Calculated properties

bare W(110), Mo(CO)6 adsorbed on a full inhibitor layer of thiophene (bound by thiophene → C4H4S*; 2.7 per nm²), 1.48 nm² cell, gas at 10 Pa by transition-state theory on optB88-vdW//r2SCAN+rVV10 (remark: not checked against measurements; with estimated vibrations) => log10 of the fractional coverage of physisorbed or chemisorbed intact molecules in equilibrium with the gas at 250 °C, not counting reactions -6.6
amorphous SiO2 film surface with an areal OH density of 4.1/nm², bis(cyclopentadienyl)cobalt adsorbed on a full inhibitor layer of (dimethylamino)trimethylsilane (bound by SiMe3(NMe2) + H* → SiC3H9* + C2H7N; 2.8 per nm²), less one molecule per cell,, 1.45 nm² cell, gas at 10 Pa by transition-state theory on rev-vdW-DF2//r2SCAN+rVV10 (remark: not checked against measurements; one patch of a glass that a learned potential made; the slab has a lower form; with estimated vibrations) => log10 of the fractional coverage of physisorbed or chemisorbed intact molecules in equilibrium with the gas at 250 °C, not counting reactions -6.5
bare Cu(111) surface, isopropanol adsorbed, 0.88 nm² cell, gas at 10 Pa by transition-state theory on optB88-vdW//r2SCAN+rVV10 (remark: not checked against measurements) => log10 of the fractional coverage of physisorbed or chemisorbed intact molecules in equilibrium with the gas at 250 °C, not counting reactions -6.8
clean TiN (100) facet, imidazole adsorbed, 1.16 nm² cell, gas at 10 Pa by transition-state theory on optB88-vdW//r2SCAN+rVV10 (remark: not checked against measurements; its electronic state is in doubt) => log10 of the fractional coverage of physisorbed or chemisorbed intact molecules in equilibrium with the gas at 250 °C, not counting reactions -2.7
W native oxide, modeled as a-WO3 with 4.1 OH/nm², HfCl4 adsorbed on a full inhibitor layer of acetic acid (bound by AcOH + OH* → C2H3O2* + H2O; 3.4 per nm²), 1.46 nm² cell, gas at 10 Pa by transition-state theory on rev-vdW-DF2//r2SCAN+rVV10 (remark: not checked against measurements; one patch of a glass that a learned potential made; with estimated vibrations) => log10 of the fractional coverage of physisorbed or chemisorbed intact molecules in equilibrium with the gas at 250 °C, not counting reactions -3.7
bare Ru(0001) surface, HfCl4 adsorbed on a full inhibitor layer of ethanol (bound by EtOH → C2H5O* + ½ H2; 5.7 per nm²), less one molecule per cell,, 1.57 nm² cell, gas at 10 Pa by transition-state theory on r2SCAN+rVV10 (remark: not checked against measurements; the inhibitors move aside, over an unknown barrier; with estimated vibrations) => log10 of the fractional coverage of physisorbed or chemisorbed intact molecules in equilibrium with the gas at 250 °C, not counting reactions 0.0
amorphous Ta2O5 film surface with an areal OH density of 4.7/nm², MoCl5 adsorbed on a full inhibitor layer of butylphosphonic acid (bound by BuPO3H2 + OH* → PC4H10O3* + H2O; 4.7 per nm²), less one molecule per cell,, 1.27 nm² cell, gas at 10 Pa by transition-state theory on r2SCAN+rVV10 (remark: not checked against measurements; one patch of a glass that a learned potential made; the reference layer relaxed to a lower form; the slab has a lower form; with estimated vibrations) => log10 of the fractional coverage of physisorbed or chemisorbed intact molecules in equilibrium with the gas at 400 °C, not counting reactions -4.4
bare Si(100), with buckled dimers (p(2×2)), B2H6 adsorbed, 1.18 nm² cell, gas at 10 Pa by transition-state theory on optB88-vdW//r2SCAN+rVV10 (remark: not checked against measurements) => log10 of the fractional coverage of physisorbed or chemisorbed intact molecules in equilibrium with the gas at 250 °C, not counting reactions -7.3
non-crystalline Si3N4 with 4.3 surface NH2 and 4.3 surface NH per square nanometer, (benzene)(1,3-cyclohexadiene)ruthenium adsorbed on a full inhibitor layer of acetylacetone (enol) (bound by Hacac + NH2* → C5H7O2* + NH3; 3.4 per nm²), less one molecule per cell,, 1.16 nm² cell, gas at 10 Pa by transition-state theory on HSE06-D3(BJ)//r2SCAN+rVV10 (remark: not checked against measurements; one patch of a glass that a learned potential made; the slab has a lower form; with estimated vibrations) => log10 of the fractional coverage of physisorbed or chemisorbed intact molecules in equilibrium with the gas at 250 °C, not counting reactions -8.7
AlN(0001) with 3/4 ML NH2 and 1/4 ML NH3 on the top-layer Al atoms, bis(dimethylamino)dimethylsilane adsorbed, 1.00 nm² cell, gas at 10 Pa by transition-state theory on optB88-vdW//r2SCAN+rVV10 (remark: not checked against measurements; the polar slab has an unscreened field) => log10 of the fractional coverage of physisorbed or chemisorbed intact molecules in equilibrium with the gas at 250 °C, not counting reactions -7.2
amorphous HfO2 film surface with an areal OH density of 6.7/nm², tetrakis(dimethylamido)hafnium adsorbed on a full inhibitor layer of butanethiol (bound by BuSH + OH* → C4H9S* + H2O; 3.3 per nm²), less one molecule per cell,, 1.19 nm² cell, gas at 10 Pa by transition-state theory on r2SCAN+rVV10 (remark: not checked against measurements; one patch of a glass that a learned potential made; with estimated vibrations) => log10 of the fractional coverage of physisorbed or chemisorbed intact molecules in equilibrium with the gas at 250 °C, not counting reactions -10.2
bare Mo(110) surface, bis(ethylcyclopentadienyl)ruthenium adsorbed on a full inhibitor layer of 3-hexyne (bound by hexyne → C6H9* + ½ H2; 3.3 per nm²), less one molecule per cell,, 1.54 nm² cell, gas at 10 Pa by transition-state theory on rev-vdW-DF2//r2SCAN+rVV10 (remark: not checked against measurements; with estimated vibrations) => log10 of the fractional coverage of physisorbed or chemisorbed intact molecules in equilibrium with the gas at 250 °C, not counting reactions -9.3
bare Pt(111) surface, tetrakis(dimethylamido)hafnium adsorbed on a full inhibitor layer of (dimethylamino)trimethylsilane (bound by SiMe3(NMe2) → SiC5H14N* + ½ H2; 1.8 per nm²), less one molecule per cell,, 1.67 nm² cell, gas at 10 Pa by transition-state theory on r2SCAN+rVV10 (remark: not checked against measurements; with estimated vibrations) => log10 of the fractional coverage of physisorbed or chemisorbed intact molecules in equilibrium with the gas at 250 °C, not counting reactions 0.0
amorphous TiO2 film surface with an areal OH density of 4.1/nm², tetrakis(dimethylamido)titanium adsorbed on a full inhibitor layer of butanethiol (bound by BuSH + OH* → C4H9S* + H2O; 2.7 per nm²), 1.46 nm² cell, gas at 10 Pa by transition-state theory on rev-vdW-DF2//r2SCAN+rVV10 (remark: not checked against measurements; one patch of a glass that a learned potential made; with estimated vibrations) => log10 of the fractional coverage of physisorbed or chemisorbed intact molecules in equilibrium with the gas at 250 °C, not counting reactions -9.3
hydroxylated m-ZrO2(-111) with 4.5 bridging OH/nm², bis(ethylcyclopentadienyl)ruthenium adsorbed on a full inhibitor layer of acetic acid (bound by AcOH + OH* → C2H3O2* + H2O; 4.5 per nm²), 1.33 nm² cell, gas at 10 Pa by transition-state theory on ωB97M-V//r2SCAN+rVV10 (remark: not checked against measurements; with estimated vibrations) => log10 of the fractional coverage of physisorbed or chemisorbed intact molecules in equilibrium with the gas at 250 °C, not counting reactions -4.5
clean (001) surface of C54-type TiSi2, HfCl4 adsorbed on a full inhibitor layer of pyridine (bound by pyridine → C5H4N* + H*; 3.8 per nm²), less one molecule per cell,, 1.57 nm² cell, gas at 10 Pa by transition-state theory on r2SCAN+rVV10 (remark: not checked against measurements; the slab has a lower form; with estimated vibrations) => log10 of the fractional coverage of physisorbed or chemisorbed intact molecules in equilibrium with the gas at 250 °C, not counting reactions -5.2
amorphous Al2O3 film surface with an areal OH density of 7.2/nm², trimethylamine adsorbed, 1.11 nm² cell, gas at 10 Pa by transition-state theory on HSE06-D3(BJ)//r2SCAN+rVV10 (remark: not checked against measurements; one patch of a glass that a learned potential made; the slab has a lower form) => log10 of the fractional coverage of physisorbed or chemisorbed intact molecules in equilibrium with the gas at 250 °C, not counting reactions -1.5